Computed values

InGa2N2As (space group Cm, monoclinic) was studied in WC, where its DOS within ~0.4 eV of EF equals 0.047 states/eV per atom.
Within PBEsol, Ir3Ru (space group Imm2, orthorhombic) is found to have a DOS within ~0.4 eV of EF of 1.073 states/eV per atom, a highest Gamma-point phonon wavenumber of the calculated cell of 228.3 cm^-1 and a mixing energy relative to Ru and Ir in the P63/mmc structure of -49.78 meV atom⁻¹.
Within r2SCAN, Mo2RhAl9 (space group P312, trigonal) is found to have a DOS within ~0.4 eV of EF of 0.326 states/eV per atom.
Within PBEsol, gallium antimonide (space group C2/m, monoclinic) is found to have a DOS within ~0.4 eV of EF of 0.069 states/eV per atom.
Within vdW-DF3-opt1, 9R-barium ruthenate (remark: doubtful: the average over energy may be far from the value at the Fermi level itself, and can even change the other way) is found to have a DOS within ~0.4 eV of EF of 0.601 states/eV per atom.
Within HLE17, WV3S8 (space group P-6m2, hexagonal) is found to have a DOS within ~0.4 eV of EF of 0.139 states/eV per atom, a spin polarisation near the Fermi level of 74.14 % and a largest local spin magnetic moment μ_spin of 1.417 μB.
Within LDA, Cd3Y6Al2In (space group Immm, orthorhombic) is found to have a DOS within ~0.4 eV of EF of 0.707 states/eV per atom.
Within r2SCAN, hexagonal zirconium monoxide is found to have a DOS within ~0.4 eV of EF of 0.053 states/eV per atom and a highest Gamma-point phonon wavenumber of the calculated cell of 529.0 cm^-1.
CrCoSe2 (space group P-31m) was studied in r2SCAN, where its DOS within ~0.4 eV of EF equals 0.432 states/eV per atom, its spin polarisation near the Fermi level equals 58.35 % and its largest local spin magnetic moment μ_spin equals 3.428 μB.
Mo2Ru2CoIrSi6 (space group Fmm2, orthorhombic) (applied [010]–[001] shear of +3.6%) was studied in optB86b-vdW, where its DOS within ~0.4 eV of EF equals 0.440 states/eV per atom.
CeCoGe3 (space group Fmm2, orthorhombic) was studied in r2SCAN+rVV10, where its DOS within ~0.4 eV of EF equals 1.715 states/eV per atom.
ZnCP2 (space group C2/m, monoclinic) was studied in LDA, where its DOS within ~0.4 eV of EF equals 0.380 states/eV per atom.
Ta2Mo (space group P4/mmm, tetragonal) was studied in HSE06, where its DOS within ~0.4 eV of EF equals 0.775 states/eV per atom.
Within HSE06, HfNbTa2Ge2 (space group Cmcm, orthorhombic) (under 5 GPa) is found to have a DOS within ~0.4 eV of EF of 0.309 states/eV per atom.
Within PBEsol+U, PrMn2Ge2 (space group I4/mmm, tetragonal) (remark: doubtful) is found to have a DOS within ~0.4 eV of EF of 0.651 states/eV per atom.
Hf2ZrIr6Pt3 (space group C2/m, monoclinic) (under biaxial strain of -1.5% in the (001) plane) was studied in LDA, where its DOS within ~0.4 eV of EF equals 0.514 states/eV per atom.
Within HSE06, LaAuZn2Ga (space group F222) is found to have a DOS within ~0.4 eV of EF of 0.524 states/eV per atom.
Within HSE12, Sc6Co4NiPd (space group I4/mmm, tetragonal) is found to have a DOS within ~0.4 eV of EF of 0.328 states/eV per atom, a spin polarisation near the Fermi level of 35.15 % and a largest local spin magnetic moment μ_spin of 1.603 μB.
Within r2SCAN, Lu3Ni2O6 (space group I4/mmm, tetragonal) is found to have a DOS within ~0.4 eV of EF of 0.161 states/eV per atom, an elastic stiffness c11 of 383.1 GPa, an elastic stiffness c12 of 183.6 GPa, an elastic stiffness c13 of 61.75 GPa, an elastic stiffness c33 of 287.6 GPa and an elastic stiffness c44 of -6.32 GPa.
SrAuIn (space group P-1) was studied in mBEEF, where its DOS within ~0.4 eV of EF equals 0.502 states/eV per atom.
rhodium was studied in LDA+SOC, where its DOS within ~0.4 eV of EF equals 1.408 states/eV per atom.
Ti2WMoS2Se6 (space group Pmm2) (-2% biaxial strain in the (010) plane) was studied in HSE06+D3(BJ), where its DOS within ~0.4 eV of EF equals 0.295 states/eV per atom, its energy relative to the unstrained structure equals 11.34 meV atom⁻¹ and its average in-plane normal stress (+ tensile, − compressive) equals -4.893 GPa.
VAu4 (space group Fmmm, orthorhombic) was studied in r2SCAN, where its DOS within ~0.4 eV of EF equals 0.626 states/eV per atom.
Y2ZrN3 (space group C2/m, monoclinic) was studied in r2SCAN, where its DOS within ~0.4 eV of EF equals 0.183 states/eV per atom.